DFT results

Within optB88-vdW, Mg$_3$Y$_2$Co$_2$ in No. 10 is found to have a D(E) averaged from about 0.4 eV below to about 0.4 eV above E$_F$ of 0.865 states/eV per atom.

A neutral vacant oxygen site (Va$_{O}$) (next to 2 Cu and 4 Mg) in Mg$_5$CuNi$_2$O$_8$ in No. 123 (32-atom cell) was studied in r2SCAN, where its average outward breathing displacement of the defect's nearest neighbours equals 0.036 Å and its maximum atomic displacement in the host lattice equals 0.126 Å.

Within PBEsol, rhombohedral BaBiO3 in R-3 is found to have a D(E) averaged from about 0.4 eV below to about 0.4 eV above E$_F$ of 0.073 states/eV per atom.

In$_3$Ga$_3$PSb$_5$ in No. 25 was studied in rev-vdW-DF2, where its D(E) averaged from about 0.4 eV below to about 0.4 eV above E$_F$ equals 0.066 states/eV per atom.

Within HSE06, a nitrogen dopant on a sulfur site (N$_{S}$) in Na$_2$CdSTe in No. 156 (16.7% N) (remark: doubtful: the k-mesh, or the interpolation on it, may be too coarse) is found to have a computed largest energy gap near the Fermi level of 0.954 eV and a computed ε(lowest unoccupied) − ε(highest occupied) of 0.954 eV.

A neutral nitrogen interstitial defect (N$_{i}$) in PdCuIn$_4$ in No. 97 (24-atom cell, from the pure elements) was studied in mBEEF (remark: doubtful: it includes the strain energy of another functional's geometry), where its E$_{form}$ equals 1.18 eV.

an AgIn$_2$Te$_3$I(010) slab in No. 8 (11.1 Å film) was studied in MS-PBEl (remark: doubtful: it includes the strain energy of another functional's geometry), where its surface energy γ equals 0.24 J m-2.

In the lab, CuCl2 (C2/m) shows a formation enthalpy of -220.1 kJ/mol (298 K). tolbachite (copper dichloride) was studied in rev-vdW-DF2, where its formation energy from the elements equals -0.64 eV atom⁻¹.

A neutral vacant tellurium site (Va$_{Te}$) in Pb$_4$S$_2$SeTe in No. 6 (32-atom cell, from the pure elements) was studied in HSE06 (remark: doubtful: it includes the strain energy of another functional's geometry), where its E$_{form}$ equals 1.67 eV.

a HfTa$_2$NbC$_4$(11-20) slab in No. 160 (7.9 Å film) was studied in HISS, where its D(E) averaged from about 0.2 eV below to about 0.2 eV above E$_F$ equals 0.219 states/eV per atom.

Within PBEsol, V$_4$InC$_2$Sb in No. 187 is found to have a min. optical phonon freq. at Γ (imag. as negative) of 74.78 1/cm.

Within PBEsol, Sn$_7$SiC$_4$Ge$_4$ in No. 8 is found to have a D(E) averaged from about 0.4 eV below to about 0.4 eV above E$_F$ of 0.121 states/eV per atom and a mixing enthalpy with respect to Pmc21 Si$_2$CGe and Pmc21 Sn$_2$CGe of -2.864 meV/atom.